Computed values

formula, symmetry, case, method, remark, result
PtPdNi₂Si₄, Pm, +1.6% biaxial strain in the (010) plane, MACE-MPA-0 (machine-learned potential), -, elastic strain energy 3.529 meV atom⁻¹; ⟨σ∥⟩ (tension positive) 2.641 GPa
ZrTi₂MoN₄, R3m, +1.12% shear strain between [0001] and [1-100], PET-MAD-S 1.6 (machine-learned potential), -, elastic strain energy 0.666 meV atom⁻¹; shearing stress 1.928 GPa
ordered Ga₀.₈₇₅Al₀.₁₂₅P₀.₃₇₅As₀.₆₂₅, Cm, "+1.6% biaxial strain in the (001) plane, other dimensions held", DFT (PBEsol), -, elastic strain energy 5.365 meV atom⁻¹; ⟨σ∥⟩ (tension positive) 2.696 GPa
Li₂MnCoP₂, P4̄m2, "+1% biaxial strain in the (001) plane, other dimensions held", MACE-MPA-0 (machine-learned potential), -, elastic strain energy 1.616 meV atom⁻¹; ⟨σ∥⟩ (tension positive) 1.867 GPa
CeYCo6B4, P6/mmm, -3% biaxial strain in the (0001) plane, r2SCAN meta-GGA, doubtful, elastic strain energy 23.83 meV atom⁻¹
NaNbCl₆, -, "nanosheet, -3% biaxial strain in its plane", r2SCAN+D3(BJ)-ATM, -, elastic strain energy 3.500 meV atom⁻¹; mean in-plane stress (σxx + σyy)/2 (negative in compression) -0.747 N/m
SnAl2, Immm, +1.6% biaxial strain in the (010) plane, PET-OMAD-S (machine-learned potential), -, elastic strain energy 2.416 meV atom⁻¹; ⟨σ∥⟩ (tension positive) 1.149 GPa
SnSiO4, Cmmm, -1% biaxial strain in the (001) plane, rigid-ion Morse (force field), -, elastic strain energy 3.147 meV atom⁻¹; ⟨σ∥⟩ (tension positive) -5.058 GPa
ordered MgS₀.₈₇₅Se₀.₁₂₅, P3m1, -0.5% uniaxial strain along [1-100], DFT (PBE), -, elastic strain energy 0.101 meV atom⁻¹; applied uniaxial stress (σ > 0 for tension) -0.269 GPa
ordered Sn₀.₂₅Ge₀.₇₅, R3m, +1% biaxial strain in the (11-20) plane, GFN1-xTB (tight binding), -, elastic strain energy 1.857 meV atom⁻¹; ⟨σ∥⟩ (tension positive) 1.071 GPa
ZrSi₃O₈, Fmm2, "+3% biaxial strain in the (100) plane, other dimensions held", DFT (PBEsol), -, elastic strain energy 23.68 meV atom⁻¹; ⟨σ∥⟩ (tension positive) 6.147 GPa
Ga₃PAsSb, P3m1, -1.5% biaxial strain in the (0001) plane, PET-OMat-S (machine-learned potential), -, elastic strain energy 4.554 meV atom⁻¹; ⟨σ∥⟩ (tension positive) -2.011 GPa
Cu12Sn3Sb, Pmm2, -1.5% biaxial strain in the (001) plane, DFT (PBE), doubtful, elastic strain energy 3.501 meV atom⁻¹
zinc-blende InP, F-43m, -1.2% biaxial strain in the (001) plane, SevenNet-l3i5+D3(BJ) (machine-learned potential), -, elastic strain energy 2.611 meV atom⁻¹; ⟨σ∥⟩ (tension positive) -1.348 GPa
Al₂O₃, R3m, +1.2% uniaxial strain along [0001], PET-MAD-S 1.6+D3(BJ) (machine-learned potential), -, elastic strain energy 1.648 meV atom⁻¹; applied uniaxial stress (σ > 0 for tension) 4.794 GPa
ordered Hf₀.₅Zr₀.₅C, R3̄m, -1% biaxial strain in the (0001) plane, PET-MAD-S 1.6 (machine-learned potential), -, elastic strain energy 3.736 meV atom⁻¹; ⟨σ∥⟩ (tension positive) -4.715 GPa
wurtzite BN, -, +1% biaxial strain in the (10-10) plane, DFT (PBEsol), -, elastic strain energy 3.666 meV atom⁻¹; ⟨σ∥⟩ (tension positive) 9.957 GPa
ordered Hf₀.₆Zr₀.₄N, R3̄m, +1% uniaxial strain along [1-100], PET-OMAD-S (machine-learned potential), -, elastic strain energy 1.109 meV atom⁻¹; applied uniaxial stress (σ > 0 for tension) 3.072 GPa
K₂BaMgP₂O₈, P3̄m1, -0.5% biaxial strain in the (0001) plane, PET-OMat-S+D3(BJ) (machine-learned potential), -, elastic strain energy 0.451 meV atom⁻¹; ⟨σ∥⟩ (tension positive) -1.105 GPa
Ru₃IrO₈, P2/m, +4.5% shear strain between [100] and [001], GFN1-xTB (tight binding), -, elastic strain energy 7.200 meV atom⁻¹; shearing stress 4.928 GPa
hexagonal α-Al₂S₃, -, "+2% biaxial strain in the (0001) plane, other dimensions held", PET-MAD-S 1.6 (machine-learned potential), -, elastic strain energy 4.442 meV atom⁻¹; ⟨σ∥⟩ (tension positive) 1.559 GPa
SiGe, P-3m1, "-4.5% uniaxial strain along [0001], other dimensions held", DFT-LDA, -, elastic strain energy 26.83 meV atom⁻¹; applied uniaxial stress (σ > 0 for tension) -9.609 GPa
ordered Hg₀.₅Zn₀.₅Te, R3m, +1% biaxial strain in the (11-20) plane, Stillinger-Weber (force field), -, elastic strain energy 1.429 meV atom⁻¹; ⟨σ∥⟩ (tension positive) 0.735 GPa
Sn₂Si₆C₇Ge, P3m1, "-3% biaxial strain in the (0001) plane, other dimensions held", PET-MAD-S 1.6 (machine-learned potential), -, elastic strain energy 30.81 meV atom⁻¹; ⟨σ∥⟩ (tension positive) -13.49 GPa
kieserite-type H₂CoSeO₅, -, -1% biaxial strain in the (001) plane, PET-OMat-S (machine-learned potential), -, elastic strain energy 0.804 meV atom⁻¹; ⟨σ∥⟩ (tension positive) -1.182 GPa
BiIn₂SbTe₆, R3m, -2% biaxial strain in the (001) plane, SevenNet-0+D3(BJ) (machine-learned potential), -, elastic strain energy 4.125 meV atom⁻¹; ⟨σ∥⟩ (tension positive) -1.071 GPa
ScCu₂InO₄, C2/m, +0.75% uniaxial strain along [001], r2SCAN meta-GGA, -, elastic strain energy 0.278 meV atom⁻¹; applied uniaxial stress (σ > 0 for tension) 1.103 GPa
Na₂Ge₂Se₅, Cmcm, "-2.4% uniaxial strain along [010], other dimensions held", MACE-MPA-0 (machine-learned potential), -, elastic strain energy 1.083 meV atom⁻¹; applied uniaxial stress (σ > 0 for tension) -0.513 GPa
rocksalt AgCl, -, -1% biaxial strain in the (111) plane, DFT (PBE), -, elastic strain energy 0.479 meV atom⁻¹; ⟨σ∥⟩ (tension positive) -0.315 GPa
rocksalt PbTe, -, +1% uniaxial strain along [001], GFN1-xTB (tight binding), -, elastic strain energy 2.937 meV atom⁻¹; applied uniaxial stress (σ > 0 for tension) 3.037 GPa
ordered NiGe₀.₂₅Si₀.₇₅, Pm, -0.75% uniaxial strain along [001], MACE-MPA-0 (machine-learned potential), -, elastic strain energy 0.251 meV atom⁻¹; applied uniaxial stress (σ > 0 for tension) -0.845 GPa
ordered Ge₀.₂₅Si₀.₇₅O₂, Cmmm, +3% biaxial strain in the (001) plane, rigid-ion Morse (force field), -, elastic strain energy 18.04 meV atom⁻¹; ⟨σ∥⟩ (tension positive) 10.25 GPa